| crystal | symmetry | theory | remark | calculated intrusion of empty surface bands into the bulk gap [eV] | calculated extent of occupied surface states into the band gap [eV] | calculated energy range of the band gap covered by surface states [eV] |
|---|---|---|---|---|---|---|
| tetragonal GeP4SnZn2 | I-4 | a search for surface states (r2SCAN) | may differ on a face or cut of like energy | 0.68 | 0.00 | 0.68 |